Computed values

According to HSE06 (partly with r²SCAN force constants) + T-matrix and Boltzmann transport, Hf replacing Ge in zinc blende GeSi in F-43m (ordered cell, q = 0, Hf relaxed off-site, n_def = 1e20 cm⁻³) (remark: the same calculation in r2SCAN missed its lab check; from a small supercell, whose images affect the defect strongly; the real, disordered material conducts heat much less well) has a lattice thermal conductivity at room temperature with a boundary scattering length of 20 nm of 6.88 W/mK, a lattice thermal conductivity at room temperature with a boundary scattering length of 100 nm of 12.0 W/mK and a lattice thermal conductivity at room temperature with a boundary scattering length of 1000 nm of 17.3 W/mK.
At the r²SCAN+rVV10 level, single K atom on freestanding 1H-phase MoS2 monolayer with two S vacancies on opposite faces at nearest sites (transition state for permeation through the layer) shows a normal distance to the central plane of the 2D layer of 0.00 Å, a net atomic charge of K from Bader analysis of 0.57 e, a Hirshfeld spin population of K, N↑ − N↓ of 0.02 μ_B, a M_tot of 1 μ_B, a shortest K-Mo distance of 2.49 Å and a shortest K-S distance of 3.10 Å.
According to ωB97M(2)//PBE0-D3(BJ), the gas-phase reaction [InH2(SH)]2 → 2 InH2(SH) (remark: not checked against measurements) has an enthalpy change of dissociation at 298 K of 141.0 kJ/mol.
At the LDA level, polar Pca2₁ ZrO2 with cation-site fractions of 3.12% Gd and 3.12% Ta (stress-free, one Zr30GdTaO64 SQS, monodomain, 1 = long axis, 3 = polarization direction with fluorite as the nonpolar reference) (remark: not checked against measurements) shows a piezoelectric charge coefficient (d33) of -3.7 pm/V, a piezoelectric charge coefficient (d31) of -0.9 pm/V, a piezoelectric charge coefficient (d32) of -2.8 pm/V, a piezoelectric charge coefficient (d15) of -2.0 pm/V, a piezoelectric charge coefficient (d24) of 9.3 pm/V and a d33,f piezo coefficient of a clamped thin film (c-axis direction) of -5.00 pm/V.
At the r2SCAN level, phosphorus replacing germanium at the Shockley partial of 30° character in Ge in Fd-3m (Burgers vector 1/6⟨112⟩, line along ⟨110⟩, glide plane (111), core structure: glide set, with its core atoms paired along the line, one defect per 16.1 Å of line) shows a nearest-neighbor distance of P at the dislocation core, charge state +1 of 2.37 Å, a q_Löwdin(P) at the dislocation core, defect charge q = +1 of 0.08 e, a distance from the dislocation core center to the most stable site, q = +1 of 4.3 Å and an excess Voronoi volume, in the undecorated dislocation core, of the lowest-energy site for defect charge +1 of -4.8 %.
According to PBEsol (partly with r²SCAN force constants) + T-matrix and Boltzmann transport, Zn replacing Si in 4H-CSi (4H polytype, Si(h) site, q = -2, no phonon-carrier scattering, defect concentration 1×10²⁰ cm⁻³, directionally averaged) (remark: the same calculation in r2SCAN missed its lab check on dopants that give free carriers; the defect's scattering is probably a little low; from a small supercell, whose images affect the defect strongly) has a lattice thermal conductivity at room temperature with a boundary scattering length of 20 nm of 24.6 W/mK, a lattice thermal conductivity at room temperature with a boundary scattering length of 100 nm of 52.2 W/mK and a lattice thermal conductivity at room temperature with a boundary scattering length of 1000 nm of 93.1 W/mK.
At the r²SCAN+rVV10 level, EtI adsorbed on bare Ru(0001) (coverage 0.99 per nm², intact) (remark: this method missed its lab check; at best metastable, as a reacted form is lower in r2SCAN+rVV10) shows an adsorption energy (negative if bound) of -1.62 eV.
According to r²SCAN+rVV10, Ti2 cluster adsorbed on clean RuO2(110) (most stable structure found, including reactions with the surface) (remark: this method missed its lab check; it reacts with the surface, and a lower structure may well be missing; the slab's magnetism may be an artefact) has a binding energy per atom relative to isolated adatoms (positive = bound) of 0.84 eV, a formation energy per metal atom (reference: bulk metal) of -3.71 eV and a binding energy per atom relative to free atoms (positive = bound) of 8.58 eV.
At the r²SCAN-D4/SMD//B3LYP-D4 level, the aqueous cleavage of the W-O bond of WO2(OH)-OWO2OH (a cluster model of WO3) by Cl⁻ (3 further explicit waters, etchant at 1 mol/L, a path on which the metal first binds the new group) (remark: this method missed its lab check; the metal has fewer neighbors than in many solids, so may react far more easily than its film; the metal may hold too few waters; ωB97M-V's barriers on metals are below measured ones; forms with a further bridge, which can be much lower, were left out) shows a Gibbs energy of activation at 25 °C taken as the largest increase from the reactants or any preceding minimum of 38.1 kJ/mol and a log10 k (Eyring, per bond, k in s⁻¹, 25 °C, 1 M etchant) of 6.1.
According to r²SCAN+rVV10, monoclinic P21/c ZrO2 co-doped with Y (6.25%) and Nb (6.25%) on the cation sublattice (+2% biaxial strain relative to the polar phase's (001) plane, lowest-energy orientation for this phase, one Zr28Y2Nb2O64 SQS cell) has a volume per cation site of 35.40 Å³ and an in-plane film stress, averaged over the two in-plane directions (tensile > 0) of 0.0 GPa.
According to rev-vdW-DF2 with spin-orbit coupling, a parallel bilayer of WSi2N4 on MoSi2N4 in AbBcBbA BcCaCcB stacking (site order bottom to top, uppercase = anion, coherently strained layers) (remark: not checked against measurements) has an E_VBM(Γ) − E_vac (top side) of -5.357 eV, a proportion of the valence-band-edge state localised in layer 1 from the bottom of 26 %, a proportion of the valence-band-edge state localised in layer 2 from the bottom of 74 %, a K-valley conduction band edge Ec relative to the vacuum level on the upper side of -3.709 eV, a fraction of the CBM probability density in layer 1 from the bottom of 100 % and a fraction of the CBM probability density in layer 2 from the bottom of 0.00 %.
At the r²SCAN+rVV10 level, the reaction Et* + H* → C2H6 (ligand's removal by adsorbed hydrogen; following C2H6 → Et* + H*) on clean Rh(111) (0.99 nm² supercell) (remark: r2SCAN+rVV10's magnetism here may be an artefact) shows a d(H–C) at the TS (bond formed) of 1.54 Å, a TS bond length r(H–Rh), shortest of 3 bonds broken in the reaction of 1.64 Å, a TS bond length r(H–Rh), longest of 3 bonds broken in the reaction of 2.58 Å, a R(C-Rh) in the transition-state geometry, shorter of the two bonds broken of 2.22 Å, a transition-state interatomic distance of the C–Rh bond broken in the reaction, larger of two values of 3.62 Å and a lower bound on the imaginary mode frequency at the first-order saddle point of 929 cm⁻¹.
According to r2SCAN, the exchange of a host Lu atom with a neighboring Lu vacancy in LuSi in Cmcm (migration path of 3.75 Å, initial-to-final site vector (0, 0, -1) in crystal coordinates) (remark: not checked against measurements) has a migration energy Em of 3.46 eV.
At the r2SCAN level, an In atom (neighbours O at 2.04, 2.10, 2.13, 2.15 and 2.28 Å; nearest metal Zn at 2.91 Å; 2.52 Å from the defect) at interstitial H (charge 0; as H on metal; nearest metals Zn at 1.7 Å, In at 2.5 Å, Zn at 3.1 Å, In at 3.1 Å and In at 3.3 Å) in amorphous 5:1:6 indium-gallium-zinc oxide (remark: a learned potential made the glass; the structure isn't a minimum in HSE06; this form is never the stable one in HSE06) shows a spin-up minus spin-down s-electron count in the atomic PAW sphere of -0.003 electrons, a np↑ − np↓ within the atomic PAW sphere of 0.002 electrons and a net spin of d character in the atom's projector augmented-wave sphere of 0.005 electrons.
According to PBEsol on HSE06 geometries, N on O's site with added H (charge +2; 1.6 Å into the amorphous In3GaZn2O8 from the interface; nearest its centre are H at 0.5 Å, N at 0.5 Å and O at 1.7 Å) in a stack of amorphous HfO2 on amorphous In3GaZn2O8 (remark: atoms' shifts narrowly missed their lab check; one small model of the interface; includes a wider rearrangement of the stack; a lower structure may be missing) has an initial-state contribution to the defect-induced O 1s binding-energy shift of an atom 1.7 Å from the defect's center of 1.75 eV, an initial-state contribution to the defect-induced Zn 2p binding-energy shift of an atom 2.2 Å from the defect's center of 0.18 eV, an initial-state contribution to the defect-induced In 3d binding-energy shift of an atom 2.3 Å from the defect's center of 0.29 eV, an initial-state contribution to the defect-induced O 1s binding-energy shift of an atom 2.6 Å from the defect's center of 0.03 eV, an initial-state contribution to the defect-induced In 3d binding-energy shift of an atom 2.6 Å from the defect's center of 0.47 eV and an initial-state contribution to the defect-induced O 1s binding-energy shift of an atom 2.9 Å from the defect's center of 0.35 eV.
According to rev-vdW-DF2, the reaction Si(CH3)2* → SiCH3* + CH3* on Cu(111) (remark: this method missed its lab check) has an activation energy from the adsorbed reactant of 1.03 eV.
At the HSE06 level, a Si DB (Si_3 back-bonded) near SiO2/Si0.75Ge0.25(001), with Si0.75Ge0.25 strained to Si (0.8 Å into the Si0.75Ge0.25 from interface 2, total charge 0, reaction: Si-H → H in one of that atom's back bonds) (remark: one path at one site in one model; this method missed its lab check) shows a forward activation energy of 1.74 eV, a reverse barrier of 0.31 eV and a reaction energy (negative = exothermic) of 1.43 eV.
According to a collision-limit estimate on PBE0-D3(BJ), the gas-phase reaction SiH3Et → SiH2Et + H (remark: not checked against measurements) has an upper-limit estimate of log10(k∞ / s⁻¹) at T = 200 °C of -23.7, an upper-limit estimate of log10(k∞ / s⁻¹) at T = 300 °C of -16.6 and an upper-limit estimate of log10(k∞ / s⁻¹) at T = 400 °C of -11.6.
According to r2SCAN, interstitial boron at the Σ = 11 (113)[1-10] symmetrical tilt grain boundary in fluorite-type CoSi2 (energetically preferred site, 0.94 nm² of boundary area per solute atom) has a distance between the boron solute and its closest cobalt neighbor of 2.05 Å, a distance between the boron solute and its closest silicon neighbor of 2.10 Å, a net Bader charge of the B solute of -1.36 e and a Voronoi volume of the B solute of 10.6 Å³.
At the r²SCAN+rVV10 level, an adsorbed Ru monomer on clean HfO2(-111) (monoclinic phase) (unreacted with the surface) (remark: this method missed its lab check; rests on an intact structure that is metastable against reacting with the surface) shows an adsorption energy relative to the isolated gas-phase atom (positive = exothermic) of 2.49 eV.
According to r²SCAN-D4//PBE0-D3(BJ), the gas-phase reaction TaBr5 + SiH4 → TaHBr4 + SiH3Br (remark: not checked against measurements) has a ΔH^‡ at 298 K for one step, referenced to isolated reactants of 70.0 kJ/mol.
At the LDA on r²SCAN+rVV10 geometries level, free-standing α-Al2O3 in the corundum structure (R-3c, (0001) slab, thickness = 8 cation layers) (indexing cell 4.8 Å × 4.8 Å × 13.0 Å, H2O uptake of 2 per 20 Å² per side) (remark: the same calculation in r2SCAN+rVV10 missed its lab check) shows an E_surf (mean of both faces, relative to the crystal and free H2O at 0 K) of -0.76 J m-2 and a mean H2O uptake energy per molecule, relative to the adsorbate-free film (negative if downhill) of -1.697 eV.
According to r2SCAN, an In atom (neighbours O at 2.08, 2.12, 2.12, 2.18 and 2.22 Å; nearest metal In at 3.21 Å; 4.5 Å from the defect) at an O vacancy (charge +1; the missing O was bonded to 3 In; nearest metals In at 2.1 Å, In at 2.1 Å, In at 2.5 Å, Zn at 2.9 Å and In at 3.3 Å) in amorphous 4:2:3 indium-gallium-zinc oxide (remark: not checked against measurements; a learned potential made the glass; it may ionize in a larger cell; this method's Ga and In couplings were 30 to 70% too small in two measured radicals; the isotropic part lacks core polarization; this form is never the stable one in HSE06) has an isotropic hyperfine constant A_iso of ¹¹⁵In of 205 MHz, a ¹¹⁵In A-tensor principal value (smallest by absolute value) of 203 MHz, a ¹¹⁵In hyperfine coupling tensor principal component (intermediate in magnitude) of 204 MHz and a principal value of A(¹¹⁵In) with the largest magnitude of 207 MHz.
According to r2SCAN, interstitial F in amorphous Ga2O3 (charge -1, as a fluoride ion, with F bonded to Ga at 1.83 Å, Ga at 2.23 Å) (remark: a learned potential made the glass) has a highest harmonic vibrational frequency of the defect atoms (host fixed) of 509 cm⁻¹ and a Bader charge on that F atom of -0.78 e.